With HSE06, we obtain for a vacancy of La next to a vacancy of O in hexagonal La2O3 (space group P-3m1) (in its lowest form at each charge) (remark: the pair may not be bound; not checked against measurements) a relaxation volume at charge -3, Fermi level at the top of the valence band of 18.2 Å^3, a V_rel (q = -3, EF = CBM) of 15.7 Å^3, a biaxial strain coefficient of the formation energy ((001) plane, tensile strain positive) in charge state -3, Fermi energy at the valence-band maximum of -217 meV/%, a strain sensitivity of the defect formation energy under [100] uniaxial tensile stress, signed minimum over orientations (q = -3, Fermi level at VBM) of -68 meV/% and a maximum strain derivative of the defect formation energy over orientations, uniaxial tension along [100], charge state -3, Fermi level at the VBM of -17 meV/%.

With HSE06, we obtain for N substituting for O, with extra H, close to the interface of amorphous Al2O3 with bixbyite-type In2O3(001) (located in bixbyite-type In2O3 at a distance of 2.5 Å from interface 1) (remark: one site in one model; the passivant doesn't stay bonded at the defect; this method missed its lab check) a Fermi contact coupling of 14N at the atom carrying the most spin, charge state +4 of 21.1 MHz.

Calculations on the aqueous [CrO3F]⁻ ion (tetrahedrally coordinated, S = 0 state) with B3LYP-D4/C-PCM with no outer waters yield a vibrational zero-point energy of 31.2 kJ/mol and a co-ordination number of the chromium centre of 4.

With rev-vdW-DF2, we obtain for Al(CH3)3Br on the (110) surface of molybdenum (remark: an adsorbate has partly split; a pose with a barely broken bond is lower; some starts fell apart, so it may be short-lived) an adsorbate net charge from Bader charge analysis of -0.60 e, an adsorption-induced work function change at a coverage of one adsorbate per 1.12 nm² of -0.34 eV and an upper end of the adsorbate's harmonic vibrational spectrum of 3010 1/cm.

With LAK on r²SCAN geometries, we obtain for an O atom (bonded to 4 In; 3.08 Å from the defect) at interstitial H (charge -1; as H on metal; nearest metals In at 1.8 Å, In at 2.2 Å, In at 2.8 Å, In at 3.4 Å and In at 3.5 Å) in glassy In2O3 (remark: such values missed their lab check; a learned potential made the glass; usually not the lowest form at this charge) a C_Q(¹⁷O) of 1.42 MHz.

With r²SCAN+rVV10, we obtain for a loss peak (mostly the Si-H stretch of SiH bonded to three Si) in the infrared difference spectrum (after less before, reacting groups only, field normal to the surface, 20 cm-1 line width) of the step Si-H* + MoO2Cl2 → Si-MoO2Cl* + HCl on H-terminated Si(100)-(2×1) (one H per dimer atom) (in-plane cell area of 1.2 nm²) (remark: the product may have lower forms) a harmonic normal-mode frequency of 2157 1/cm.

Calculations on gaseous Ta(NEtMe) (name: (ethylmethylamido)tantalum) with PBE0-D3(BJ)//ωB97X-D3(BJ) (remark: not checked against measurements) yield an electron affinity (vertical) of 0.21 eV, an adiabatic electron affinity Eea of 0.27 eV and an anion vertical electron detachment energy (VEDE) of 0.36 eV.

With r²SCAN, we obtain for F-decorated O vacancy near the interface of amorphous HfO2 on amorphous InGaZnO4 (z = 1.0 Å into amorphous InGaZnO4, with z = 0 at interface 1) (remark: one site in one model; shallow levels aren't counted; includes a wider rearrangement of the stack) a stable charge state across the a-InGaZnO4 band gap of 1 e.